[r²SCAN] Hf4Ga2BC [R3m], 1 + 1 superlattice: E_f = -0.6 eV atom⁻¹
[PBEsol] monoclinic BiSbTe₂Se₂ [Cm, no. 8], 1:1 superlattice: average distance from Bi to its 6 nearest neighbors = 3.051 Å, average distance from Sb to its 6 nearest neighbors = 3.001 Å
[PBEsol] orthorhombic ordered In₂Se₀.₅S₀.₅ [Amm2, no. 38]: density of states within about 0.4 eV of the Fermi energy = 0.293 states/eV per atom
[SG4] CaRhSi [P4/nmm]: E_f = -0.9 eV atom⁻¹
[SevenNet-0 (machine-learned potential)] MnFePt2Ni4 [P-4m2], 2 + 2 superlattice: atomic volume = 13 Å³ per atom
[SevenNet-l3i5 (machine-learned potential)] orthorhombic PbCu₂O₃ [Pmmn, no. 59]: atomic volume = 16 Å³ per atom
[PBEsol] monoclinic Fe₃Co₃Pt₂ [P2₁/m, no. 11], 2:2 superlattice: density of states within about 0.4 eV of the Fermi energy = 1.124 states/eV per atom, spin polarisation near the Fermi level = -31.81 %, largest atomic spin magnetic moment = 2.589 μB
[r²SCAN+D3(BJ)] monoclinic Ti₂Mo₂S₅Se₃ [Cm, no. 8]: atomic volume = 19 Å³ per atom
[HSE06] cubic TiTaNbCo [F4̄3m, no. 216]: density of states within about 0.4 eV of the Fermi energy = 0.817 states/eV per atom
[r²SCAN] hexagonal Hf₂Zr₂C₂SeS [P6̄m2, no. 187], 3:3 superlattice: E_f = -1.5 eV atom⁻¹
[MACE-MPA-0 (machine-learned potential)] ErIrGe3 [I4mm]: Voigt–Reuss–Hill shear modulus = 28.31 GPa, aggregate Young's modulus Y (VRH) = 78.41 GPa, elastic stiffness coefficient c11 = 150.7 GPa, elastic stiffness coefficient c12 = 90.75 GPa, elastic stiffness coefficient c13 = 86.81 GPa, elastic stiffness coefficient c33 = 196.8 GPa
[WC] monoclinic Cs₂HfF₄Br₂ [C2/m, no. 12] (remark: doubtful: it includes the strain energy of another functional's geometry): E_f = -3.1 eV atom⁻¹
[PET-OMat-S (machine-learned potential)] tetragonal TiNbAl₂ [P4/mmm, no. 123], 3:3 superlattice: E_f = -0.4 eV atom⁻¹
[optPBE-vdW] monoclinic Zn₂VSe₂S₂ [C2, no. 5], 1:1 superlattice (remark: doubtful: it includes the strain energy of another functional's geometry): E_f = -0.7 eV atom⁻¹
[SCAN] rhombohedral PtWSe₄ [R3̄m, no. 166], 2:2 superlattice: density of states within about 0.4 eV of the Fermi energy = 0.297 states/eV per atom
[PBEsol] orthorhombic HfZrGa₂Sn₄ [Cmme, no. 67], 2:2 superlattice: density of states within about 0.4 eV of the Fermi energy = 0.590 states/eV per atom